Calculations on C on Si's site next to Sb on Si's site in diamond cubic Si (Fd-3m) (charge 0, spin 1/2, about C3v symmetry, nucleus: Si with 4 Si at 2.36 Å, 8.08 Å from the atom with the most spin, mean of 3 alike) with hybrid DFT (HSE06) (remark: the isotropic part lacks core polarization) yield a ²⁹Si Fermi contact term of -20.8 MHz and an anisotropic ²⁹Si hyperfine constant b (A∥ = a + 2b) of -1.18 MHz.
Calculations on a vacancy of Si next to interstitial F in 4H-SiC (P63mc) (4H polytype, charge -1, spin 1, on the hexagonal site of Si, about Cs symmetry, nucleus: Si with 4 C at 1.81 to 1.90 Å, 1.81 Å from the atom with the most spin, mean of 2 alike) with PBEsol on HSE06 geometries (remark: the isotropic part lacks core polarization) yield a ²⁹Si Fermi contact term of 9.82 MHz and an anisotropic ²⁹Si hyperfine constant b (A∥ = a + 2b) of 0.11 MHz.